Calculated properties

Task: estimate the HSE06 ΔSCF on r²SCAN+rVV10 geometries result for an N atom (in C7H11NZr; bonded to 2 C and Zr; accepting an H bond from O) of the adsorbed product of the step O-H* + O-Zr(C5H5)(NMe2)2* → (O)2Zr(C5H5)(NMe2)* + HNMe2 (earlier: ZrCp(NMe2)3 binds at O-H and loses NMe2 as HNMe2) on hydroxylated α-Al₂O₃(0001) surface with 15.3 bridging OH groups per nm² (surface coverage 0.73 nm⁻²) (remark: not checked against measurements; the product may have lower forms).
Answer: N 1s chemical shift relative to N bonded to 2 C and Zr in gaseous cyclopentadienyltris(dimethylamido)zirconium, averaged over 3 such atoms -1.26 eV

Q: What does r²SCAN with HSE06 band edges give for silver substituting for boron in zinc-blende boron phosphide (remark: such peaks were too low in GaN)?
A: The free-to-bound emission peak (radiative hole capture, initial q = -1) is 1.14 eV.

Task: estimate the RPBE on rescaled r²SCAN geometries (VASP) result for Si replacing Sc at the coherent twin interface with (111) twin plane in scandium trialuminide (Al₃Sc) in Pm3̄m (mirror twin) (remark: not checked against measurements; the reference site may not be converged).
Answer: segregation energy at the site closest to the fault plane (negative = bound) -0.127 eV

Q: What does HSE06 ΔSCF give for an Al atom (bonded to 4 O at 1.76 to 2.19 Å and 1 S at 2.16 Å; bonded to the added S; 3.1 Å into the amorphous Al2O3 from the interface) at an O vacancy with added S (charge 0; 5.3 Å into the amorphous Al2O3 from the interface) in a stack of non-crystalline Al₂O₃ layer over a non-crystalline InGaZnO₄ underlayer (remark: atoms' shifts narrowly missed their lab check; one small model of the interface; the frozen core made Al's shifts 12% off in test molecules)?
A: The Al 2p BE shift vs. the same atom without the defect is -0.30 eV.

Q: What does binary-encounter-Bethe (BEB) theory on Hartree-Fock orbitals with an ωB97M-V threshold give for gaseous TeH(OtBu) (name: (tert-butoxo)hydridotellurium) (remark: this method missed its lab check)?
A: The maximum total electron-impact ionization cross section is 16.9 Å².

Q: What does r²SCAN+rVV10//rev-vdW-DF2 give for Al adatom on Mo(110) precovered with 14.3 Al atoms per nm² (periodic surface cell of 1.12 square nanometres) (remark: the same calculation in rev-vdW-DF2 missed its lab check on clean surfaces)?
A: The ΔE_f (reference: Al(s)) is -0.06 eV and the weakening of adsorption relative to the clean surface (positive if weaker) is 0.42 eV.

Task: estimate the HISS result for interstitial Ga near the interface of amorphous HfO2 on amorphous InGaZn4O7 (0.1 Å into the amorphous HfO2 from interface 2, bonded to 5 O at charge +3, bonded to 5 O at charge +1) (remark: one site in one model; one charge is only metastable; the same calculation in HSE06 missed its lab check).
Answer: (+3/+2) charge transition level above the a-InGaZn₄O₇ VBM 4.69 eV and (+3/+1) charge transition level above the a-InGaZn₄O₇ VBM 3.70 eV

Task: estimate the r²SCAN+rVV10 result for iPrOH adsorbed on amorphous HfO2 with 6.7 F per nm² (undissociated, 0.84 molecules/nm²) (remark: one small patch, and a learned potential made the glass; the surface is metastable, as it has a lower form; a bond of the surface opens).
Answer: shortest O_ads–Hf_surf bond distance 2.19 Å, minimum H-bond length, adsorbate O-H···F (H···acceptor distance) 1.67 Å, maximum change in C–O bond length upon adsorption 0.033 Å, maximum change in O–H bond length upon adsorption 0.021 Å and maximum change in C–H bond length upon adsorption -0.010 Å

Q: What does rev-vdW-DF2 give for Ru(CH3)Cp(CO)2 adsorbed on Ru(0001) precovered with 10.1 O per nm² (periodic surface cell of 1.59 square nanometres) (remark: this method missed its lab check on clean surfaces; it may split as it lands)?
A: The weakening of adsorption relative to the clean surface (positive if weaker) is 1.58 eV.

Q: What does r²SCAN on r²SCAN+rVV10 geometries give for intact adsorbed octafluorocyclobutane on clean AlN(101̄0) surface (surface coverage 1.08 nm⁻²)?
A: The vacuum level with the adsorbate relative to that of the adsorbate-free surface is -0.45 eV.

Q: What does r2SCAN give for the Ni_Si substitutional defect at the (114) symmetric [11̄0]-tilt grain boundary in C11b WSi₂ (1 solute atom per 0.82 nm²) (remark: not checked against measurements)?
A: The solute binding energy at the most stable site relative to a substitutional site in bulk WSi₂, negative if bound is -1.98 eV.

Task: estimate the DD-PBE0 on HSE06 geometries result for C on N's site next to a vacancy of B in BN in F-43m (charge -1, spin 1/2, about Cs symmetry, nucleus: B with 4 N at 1.52 to 1.59 Å, 1.52 Å from the atom with the most spin, mean of 2 alike, the lower in isotropic coupling's size of 2 such).
Answer: ¹¹B isotropic HFCC -10.7 MHz, A_dip(¹¹B) (A∥ = A_iso + 2A_dip) 2.53 MHz, ¹¹B nuclear quadrupole coupling eQV_zz/h -0.52 MHz and net unpaired spin inside the atomic Voronoi polyhedron 0.000 electrons